DFT results

We ran HSE06+D3(BJ) on In2Ga2SSe3 (space group Pm) and found that its enthalpy of formation is -0.65 eV atom⁻¹.
We ran HSE06 on a neutral missing Ga atom in tetragonal InGaS₂ (space group I4/mcm, no. 140) (32-atom cell, μ_i = μ_i(pure element)) (remark: doubtful: it includes the strain energy of another functional's geometry) and found that its formation enthalpy is 4.43 eV.
We ran mBEEF on Br incorporated on the Ge sublattice (4-fold site) in rhombohedral Al₆Ge₅ (space group R3̄c, no. 167) (substitution level 1/20) and found that its calculated widest DOS gap near the Fermi level E_F is 0.290 eV and its calculated energy separation between the highest filled and lowest empty states is 0.000 eV.
We ran PBEsol on Ga substituting for Si (site 2 of 3) in Ca2Ir3PtSi4 (space group C222) (1 in 12) and found that its ΔE_sub is 0.58 eV.
We ran PBEsol on a (11-20) film of Y2PtTe (about 10 Å thick (on the ordered crystal's own axes)) and found that its unit-cell edge length a is 7.083 Å, its lattice constant b is 7.582 Å, its ⟨d_NN⟩ is 2.810 Å and its z_max − z_min of the atomic positions is 8.624 Å.
When Mo incorporated on the P sublattice in chalcopyrite-type CuPN₂ (10% Mo doping) is calculated with SOGGA11-X, the calculated widest DOS gap near the Fermi level E_F is 3.868 eV, the calculated energy separation between the highest filled and lowest empty states is 3.868 eV and the total spin magnetic moment of the cell is 1 μ_B.
We ran PBEsol+DMFT on neutral antisite Fe on the In sublattice in cubic Fe₆ZnInN₂ (space group Fm3̄m, no. 225) (40-atom supercell) and found that its largest local d moment surviving at long times in the paramagnet is 2.724 μ_B and its largest equal-time local magnetic moment of any d shell is 2.929 μ_B.
When hexagonal Hf₄SnC₂Bi (space group P6̄m2, no. 187) is calculated with r2SCAN+SOC (remark: doubtful), the electronic density of states near the Fermi level (within about 0.4 eV) is 0.376 states/eV per atom.
We ran TASK on Sb incorporated on the Ni sublattice in A15 V₃Ni (12.5% Sb doping) and found that its electronic density of states near the Fermi level (within about 0.4 eV) is 1.151 states/eV per atom.
We ran HISS on the (010) surface of MgCu2SiSe3Te (space group Cm) (12.2 Å film) and found that its CBM depth below vacuum is 3.49 eV.
We ran HISS on Co incorporated on the Ru sublattice in cubic NbRu₂Al (space group Fm3̄m, no. 225) (substitution level 1/16) (remark: doubtful) and found that its electronic density of states near the Fermi level (within about 0.4 eV) is 0.213 states/eV per atom.
When a neutral Y vacancy (3-fold site) in Y8CTe3S3 (space group R-3m) (30-atom cell) is calculated with r2SCAN, the avg. 1NN radial relaxation around the defect (+ outward, − inward) is 0.005 Å and the largest atomic shift in the host crystal is 0.141 Å.
When orthorhombic V₄AlB₅ (space group Amm2, no. 38) is calculated with TM (remark: doubtful: it includes the strain energy of another functional's geometry), the enthalpy of formation is -0.67 eV atom⁻¹.
When a neutral Sn vacancy (site 2 of 4) in Sn4Si4CGe7 (space group Pm) (32-atom cell, from the pure elements) is calculated with LDA (remark: doubtful: it includes the strain energy of another functional's geometry), the formation enthalpy is 2.53 eV.
We ran PBEsol on the (101) surface plane of tetragonal Ta₈Mo (space group I4/mmm, no. 139) (12.3 Å thick film) and found that its specific surface energy is 2.96 J/m².
We ran r2SCAN on neutral antisite In on the Sc sublattice in orthorhombic Sc₂IrInO₈ (space group Cmmm, no. 65) (24-atom supercell) and found that its avg. 1NN radial relaxation around the defect (+ outward, − inward) is 0.036 Å and its largest atomic shift in the host crystal is 0.050 Å.
We ran PBEsol on monoclinic TlCuTiTe₃ (space group P2₁/m, no. 11) and found that its enthalpy of formation is -0.45 eV atom⁻¹.
We ran AM05 on MgAlInTe4 (space group Ama2) (remark: doubtful: it includes the strain energy of another functional's geometry) and found that its enthalpy of formation is -0.44 eV atom⁻¹.
When the (100) surface plane of monoclinic Mg₂Au₂Ag₃ (space group C2/m, no. 12) (8.8 Å thick film) is calculated with PBEsol, the vacuum work function is 3.59 eV.
When Pd substituting for Pt (site 3 of 3) in La4Pt3Cu (space group Pmm2) (1 in 12) is calculated with WC, the electronic density of states near the Fermi level (within about 0.4 eV) is 0.803 states/eV per atom.
When the (100) surface of TaWO4 (space group Pmn21) (5.5 Å film) is calculated with PBEsol, the ionisation energy is 4.30 eV.
When the (101̄0) surface plane of hexagonal Zr₃RhNi₂Ga₃ (space group P6̄2m, no. 189) (6.0 Å thick film) is calculated with HISS, the calculated electronic band gap is 0.00 eV.
When a sheet of Hf2TiTe6 (space group C2/m) (1 layer) is calculated with r2SCAN+D3(BJ), the enthalpy of formation is -0.82 eV atom⁻¹.
We ran rev-vdW-DF2 on a neutral Ca vacancy in BaCaTa2O6 (space group P4/mmm) (40-atom cell, from the pure elements) (remark: doubtful: it includes the strain energy of another functional's geometry) and found that its formation enthalpy is 1.02 eV.